PET-OMat-S (machine-learned potential) predicts that strontium platinum gallium germanide (SrPt2GaGe) (P4/nmm, #129) has a lowest optical phonon at the zone centre (negative if imaginary) of 42.63 cm⁻¹.
DFT-PBEsol gives intermetallic Y3PdAl5 (P-62m, #189) a lowest optical phonon at the zone centre (negative if imaginary) of 119.0 cm⁻¹.
MACE-MPA-0 (machine-learned potential) predicts that yttrium indium selenide (YInSe2) (R3m, #160) has a lowest optical phonon at the zone centre (negative if imaginary) of 33.16 cm⁻¹.
DFT-PBEsol gives intermetallic Ti5Mn4Fe (P4/mmm, #123) a lowest optical phonon at the zone centre (negative if imaginary) of 59.04 cm⁻¹.
DFT-PBEsol gives zirconium zinc sulfide (Zr4Zn2S) (C2/m, #12) a lowest optical phonon at the zone centre (negative if imaginary) of 89.19 cm⁻¹.
DFT-PBEsol predicts that intermetallic IrPtNi2Al4 (I4mm, #107) has a lowest optical phonon at the zone centre (negative if imaginary) of 92.76 cm⁻¹.
DFT-PBEsol gives intermetallic TaNb2W8 (C2/m, #12) a lowest optical phonon at the zone centre (negative if imaginary) of 106.8 cm⁻¹.
DFT-PBEsol gives Al4As3GaSb2 (I-4m2, #119) a lowest optical phonon at the zone centre (negative if imaginary) of 52.35 cm⁻¹.
PET-OMat-S (machine-learned potential) predicts that titanium tantalum niobium carbide (TiTa2NbC4) (P4/mmm, #123) has a lowest optical phonon at the zone centre (negative if imaginary) of 108.9 cm⁻¹.
CHGNet 0.3.0 (machine-learned potential) gives cobalt copper oxide (CoCuO3) (R-3, #148) a lowest optical phonon at the zone centre (negative if imaginary) of 128.3 cm⁻¹.
PET-MAD-S 1.6 (machine-learned potential) gives Sr2AuAl (R3m) a lowest optical phonon at the zone centre (negative if imaginary) of 74.42 cm⁻¹.
PET-OMat-S+D3(BJ) (machine-learned potential) gives Ga4SSe3 (Pmc2_1, #26) a lowest optical phonon at the zone centre (negative if imaginary) of 19.11 cm⁻¹.
DFT-PBEsol predicts that Cd5SSeTe3 (Cm, #8) has a lowest optical phonon at the zone centre (negative if imaginary) of 29.55 cm⁻¹.
DFT-PBEsol gives YSc4N5 (I4/m) a lowest optical phonon at the zone centre (negative if imaginary) of 200.7 cm⁻¹.
PET-OMAD-S (machine-learned potential) gives iridium silicide (Ir2Si) (Fm-3m, #225) a lowest optical phonon at the zone centre (negative if imaginary) of 150.7 cm⁻¹.
DFT-PBEsol gives intermetallic Ba7Sr4Ca (P-3m1, #164) a lowest optical phonon at the zone centre (negative if imaginary) of 24.61 cm⁻¹.
DFT-PBEsol predicts that intermetallic Sc6IrAg5 (Cmmm, #65) has a lowest optical phonon at the zone centre (negative if imaginary) of 38.59 cm⁻¹.
SevenNet-l3i5 (machine-learned potential) predicts that intermetallic Ti3TaNb (C2/m, #12) has a lowest optical phonon at the zone centre (negative if imaginary) of 59.99 cm⁻¹.
MACE-MPA-0 (machine-learned potential) predicts that cesium gold bromide (Cs5AuBr4) (I4/mmm, #139) has a lowest optical phonon at the zone centre (negative if imaginary) of 11.15 cm⁻¹.
MACE-MPA-0 (machine-learned potential) predicts that Zr6SnBi2 (P-62m) has a lowest optical phonon at the zone centre (negative if imaginary) of 60.89 cm⁻¹.
PET-OMAD-S (machine-learned potential) gives intermetallic Y4Ag2InGa (R-3m, #166) a lowest optical phonon at the zone centre (negative if imaginary) of 52.03 cm⁻¹.
MACE-MPA-0 (machine-learned potential) gives intermetallic TaNi5 (C2/m, #12) a lowest optical phonon at the zone centre (negative if imaginary) of 119.0 cm⁻¹.
DFT (LDA) predicts that GeMnS4 (C2/m, #12) (remark: doubtful: it relaxed to a cell whose proportions differ from the given one's by over 8%) has a lowest optical phonon at the zone centre (negative if imaginary) of 116.8 cm⁻¹.
r²SCAN+D3(BJ) gives At3Sb (R-3, #148) a lowest optical phonon at the zone centre (negative if imaginary) of 28.15 cm⁻¹.